At the r²SCAN+SOC level, a Hf substitutional on Zr in S3Sc2Zr in #194 (1 out of 6) shows a density of states N(E) averaged over approximately E_F ± 0.4 eV of 0.429 states/eV per atom.
At the HSE06 level, Ru4ScSn6 in #121 shows a density of states N(E) averaged over approximately E_F ± 0.4 eV of 0.476 states/eV per atom.